With DLPNO-CCSD(T)/CBS//B3LYP-D4 plus ωB97M-V/SMD solvation, we obtain for SiF2(NH2)(NHSiH3) + H2O2 → SiH3(NH2) + SiF2(NH2)(OOH) (in water) (1 M undissociated species in pure water, implicit solvent only) (remark: checked against only a few measurements) a Gibbs energy of reaction at 25 °C of -3.1 kJ/mol.
With rev-vdW-DF2, we obtain for a two-layer stack of CdCl2 atop SnSe2 in antiparallel AbC CbA order (stacking notation starts at the bottom, capitals mark anions, common in-plane lattice imposed on the layers) (remark: not checked against measurements; sensitive to the choice of valence shells) an energy relative to AbC AcB stacking of 62.02 meV per unit cell and an interlayer spacing between the facing atomic planes of 3.722 Å.
Calculations on adsorbed Co(CH2CHCH2)(CO)3 splitting into adsorbed Co(CH2CHCH2)(CO)2 and adsorbed CO on the Si-terminated (111) facet of CoSi2, precovered with 2.7 N(CH3)2 nm⁻² (lateral cell area: 1.49 nm²) with rev-vdW-DF2 (remark: this method missed its lab check on clean surfaces' barriers; the path may rise further; only an estimate, as no saddle converged) yield an activation barrier from the adsorbed reactant of 0.37 eV.
With HSE06-D3(BJ)//r²SCAN+rVV10, we obtain for the reaction Al(CH3)2* → AlCH3* + CH3(g) (desorption of a radical) at a surface As atom on InAs (110) surface, otherwise clean (lateral cell area of 1.57 nm²) (remark: not checked against measurements) a desorption energy of 2.97 eV.
With DFT-PBEsol, we obtain for the band of the bend of OH bonded to three Al (the lower in wavenumber of 2 such; 3 modes per cell) at the reacting site before the step O-H* + SiMe3(NMe2) → O-SiMe3* + HNMe2 on OH-terminated α-Al2O3(1-102) with 4.1 terminal OH nm⁻² and 4.1 bridging OH nm⁻² (A_cell = 1.2 nm²) (remark: not checked against measurements) an infrared intensity (per cell, field normal to the surface) of 23 km/mol.
With r²SCAN ΔSCF on r²SCAN+rVV10 geometries, we obtain for a Si atom (in a molecule with no bond to the surface; bonded to O and 3 C) of intact adsorbed SiMe3(OMe) on (2×1)-reconstructed Si(100) surface with one Si–OH and one Si–H per dimer, all Si–OH on the same side of the row (coverage 0.85 × 10¹⁴ cm⁻²) (remark: not checked against measurements; the surface is metastable, as it has a lower form) a core-level Si 2p3/2 binding-energy shift (relative to Si bonded to O and 3 C in gaseous SiMe3(OMe)) of -0.10 eV, an initial-state part of the Si 2p3/2 shift (relative to Si bonded to O and 3 C in gaseous SiMe3(OMe)) of 0.96 eV and a final-state (screening) part of the Si 2p3/2 shift (relative to Si bonded to O and 3 C in gaseous SiMe3(OMe)) of -1.06 eV.
With DD-r²SCAN, we obtain for Ti substituting for La in hexagonal La2O3 (M_tot = 0 μ_B at q = -1, M_tot = 1 μ_B at q = -2) (remark: the spin is unsure; a lower electronic state was found; the host also self-traps holes; such values missed their lab check) a vertical emission energy if radiative (hole capture at charge -2) of 4.23 eV.
Calculations on an O atom (bonded to 3 Ga; 2.64 Å from the defect) at an O vacancy with one H 3.0 Å away (charge -1; as H on metal; the missing O was bonded to 2 Ga and 1 Zn; the metals nearest to the vacant site are Zn at 1.8 Å, In at 2.0 Å, In at 2.5 Å, Ga at 3.3 Å and Ga at 3.5 Å) in amorphous In-Ga-Zn-O (In:Ga:Zn = 2:3:1) with LAK on r²SCAN geometries (remark: such values missed their lab check; a learned potential made the glass; metals trap two of the electrons, and in HSE06 such forms are almost never as stable as charge +1; includes a lasting rearrangement of the glass) yield a quadrupole coupling C_Q of ¹⁷O of 5.76 MHz.
With optB88-vdW on rev-vdW-DF2 geometries, we obtain for an ordered monolayer of the alcohol C10H5F17O (R-OH → RO* + ½ H2, R = 1H,1H,2H,2H-perfluorodecyl) on pristine Ir(111) (remark: not checked against measurements; a thicker slab probably binds a little more strongly; a small difference, which magnifies errors) a reaction energy per added molecule (on going from 2.24 to 2.62 per nm², negative if favourable) of -0.9 eV and a reaction energy per added molecule (on going from 2.62 to 3.14 per nm², negative if favourable) of -1.7 eV.
Calculations on an interstitial Fe atom in trigonal LiNbO3 with DFT (r2SCAN) yield a Bader charge of the Fe atom (defect charge +6) of 1.95 e and a Bader charge of the Fe atom (defect charge -2) of 1.09 e.
Calculations on an interstitial Cl atom in indium aluminum phosphide (InAl3P4) in P-43m, No. 215 (ordered phase of the alloy) with DFT (r2SCAN) (remark: the guest may have taken a host atom's site) yield a Bader charge of the Cl atom (defect charge +3) of -0.93 e.
With r²SCAN ΔSCF, we obtain for a Zn atom (neighbours O at 1.93, 1.95 and 1.98 Å; H at 1.67 Å; nearest metal Zn at 2.55 Å; 1.67 Å from the defect) at an O vacancy holding one H (charge +1; as H on metal; the missing O was bonded to 5 Zn; nearest metals Zn at 2.1 Å, Zn at 2.1 Å, Zn at 2.4 Å, Zn at 2.4 Å and Zn at 2.8 Å) in amorphous Ga-Zn oxide (Ga:Zn = 1:5) (remark: not checked against measurements; a learned potential made the glass; without the cell's charged background, about 0.2 eV higher per unit of positive charge) a core-level Zn 2p binding-energy shift (relative to its element's mean in the defect-free film) of 0.50 eV.